First-principles data

Crystal, Space group, Theory, max. atomic moment [μ_B], Saturation magnetic polarisation Js [T], FM stabilisation energy against the most favourable competing order [meV per magnetic atom]
chromium molybdenum fluoride CrMoF6, R-3, r²SCAN+U, 2.38, 0.00, -8